Calculated properties

| formula | space group | functional | result |
|---|---|---|---|
| RbTiO10N3 | P2_1, no. 4 | r2SCAN+rVV10 | min. optical phonon freq. (Γ point) 43 1/cm; wavenumber of the highest vibrational mode at the Brillouin zone center with TO–LO splitting 1638 1/cm |
| orthorhombic TiGd2O5 | - | DFT (r2SCAN) | min. optical phonon freq. (Γ point) 72 1/cm |